According to DFT (r2SCAN), IrY2LaN(130) surface (Cmcm, #63) has a work function Φ of 2.87 eV. At the DFT (r2SCAN) level, Al3Ni5Mn4(11-21) surface (P3m1, #156) shows a surface energy of 1.96 J/m^2. At the r²SCANh level, CrIn14Ge6S28 (P-1, #2) shows a computed bandgap of 1.58 eV. At the a search for surface states (r²SCAN+rVV10) level, Nd3AsSe3 (P2_13, #198) (face: (1 0 0), atoms: as cut) (remark: 4f levels left out) shows a computed total extent of surface states into the band gap of 0.53 eV, a computed energy by which filled surface states extend into the bandgap of 0.33 eV and a computed energy depth to which empty surface states extend into the bandgap of 0.20 eV. According to rev-vdW-DF2, BiPdCs (P2_1/m, #11) has an interlayer sliding barrier of 5.60 meV/Å² and a sliding energy barrier (higher value if there are two interlayer gaps) of 5.60 meV/Å². According to r²SCAN+rVV10, SnKP(10-10) surface (P6_3mc, #186) has a surface energy of 0.61 J/m^2. At the hybrid DFT (HSE06) level, BaKTeF (P4/nmm, #129) shows a computed Eg (direct) of 2.94 eV and a computed SOC-corrected band gap of 2.68 eV. At the DFT (r2SCAN) level, InMo2Ti(001) surface (P4/nmm, #129) shows a surface energy of 0.29 J/m^2. At the DFT-PBEsol level, V3Ta4B4C4 (Immm, #71) shows a modulus of rigidity (G) of 239 GPa and an E-modulus of 574 GPa. At the r²SCAN+rVV10 level, ordered Rb0.25Na0.25Li1.5Si2O5 (P1, #1) shows a bulk modulus K of 48 GPa. At the the study of a defect (r²SCAN+rVV10, against HSE06's band edges) level, Na on Cd's site in Cd2ZnTe2Se (Cmc21) shows a formation energy of the dopant with the Fermi level at midgap of 0.48 eV. At the the study of a defect in DD-RSH-CAM (with r²SCAN's lattice and size correction) level, P substituting for S in BeZnS2 (Pna2_1, #33) shows an EC − ED (DD-RSH-CAM) of 3.95 eV, a defect acceptor ionization energy EA − EV from DD-RSH-CAM of 1.52 eV and a min(ET − EV, EC − ET) for the deepest defect level in DD-RSH-CAM of 1.52 eV. At the DFT (r2SCAN) level, SnAl2F8 (P2/c, #13) shows a formation energy per atom of -3.45 eV per atom. According to DFT (r2SCAN), V4Mg2KSi8O24 (P2/m, #10) has a largest site-resolved magnetic moment of 1.64 μ_B, a magnetic polarization J of 0.00 T, an abs(P(EF)) of 1 % and an energetic preference for ferromagnetism over the lowest-lying alternative ordering of -6 meV per magnetic atom. According to DFT-PBEsol, fluorite-type In2Au has a bulk modulus K of 68 GPa. According to hybrid DFT (HSE06), RhGa5Sc2O12 (P-1, #2) (carriers: electrons) (remark: or more) has an effective mass m* of electrons along the axis of largest mass from the HSE06 hybrid functional of 50 m_0. At the DFT (r2SCAN) level, ScHgO2(310) surface (C2/m, #12) shows a surface energy of 0.76 J/m^2. According to DFT (r2SCAN), Al6Ga11ZnNi18 (Pm, #6) has a bulk modulus K of 176 GPa. At the DFT (r2SCAN) level, TaNiAs2 (Pnma) shows a ρ of 10.53 g cm⁻³, an energy relative to competing phases of 20 meV per atom, a cohesive energy Ec of 5.04 eV per atom and a total density of states (TDOS) at EF of 0.33 per eV per atom. According to DFT-PBEsol, MgSi4C4O (P3m1, #156) has a ρ of 3.26 g cm⁻³ and an energy relative to competing phases of 25 meV per atom. At the r²SCAN+D4 level, germanium monosulfide (Pnma, #62) shows a modulus of rigidity (G) of 26 GPa and an E-modulus of 62 GPa. At the DFT (r2SCAN) level, a H interstitial defect in Nb3Ti5B8C4 (R-3m, #166) (remark: in a cell of 60 atoms) shows a H binding energy (one added atom) of -1.21 eV and a ΔV_rel(H_i) of 2.1 Å³. According to DFT (r2SCAN), Nb3K2O6(0001) surface (P6_3/mcm, #193) has a work function Φ of 1.80 eV. According to DFT (r2SCAN), Pt2W (Cmcm, #63) has a modulus of rigidity (G) of 102 GPa and an E-modulus of 276 GPa. At the DFT (r2SCAN) level, BeBi2S4(010) surface (P2_1/c, #14) shows an ionization energy of 6.56 eV. At the r²SCAN+rVV10 level, the (100) surface of K2In(HF2)S2 (C2221) shows a surface energy of 0.48 J/m^2. According to hybrid DFT (HSE06), GaBa2GeN (P2_1/m, #11) has a computed bandgap of 0.38 eV. According to GW (G0W0 from HSE06), 4H-indium nitride (start: HSE06) has a computed bandgap of 0.77 eV. Experimentally, InN (phase not stated) has a band gap of 0.7 eV (approximate, revised value). At the r²SCAN+rVV10 level, NbAg2RbS4 (I222, #23) shows a V/N of 25.0 A^3/atom. According to DFT (r2SCAN), TaHf2AlN4 (P6_3mc, #186) has a ρ of 11.47 g cm⁻³, an energy relative to competing phases of 256 meV per atom, a cohesive energy Ec of 6.88 eV per atom and a total density of states (TDOS) at EF of 0.16 per eV per atom. At the DFT (r2SCAN) level, α-quartz-type iron phosphate shows a ρ of 3.01 g cm⁻³, an energy relative to competing phases of 10 meV per atom and a cohesive energy Ec of 5.34 eV per atom. Experimentally, FePO4 (P3121) has a density of 3.02 g/cm³ (α, trigonal). According to r²SCAN+rVV10, Ga2ZnTeSe3 (P1, #1) has a modulus of rigidity (G) of 26 GPa and an E-modulus of 66 GPa.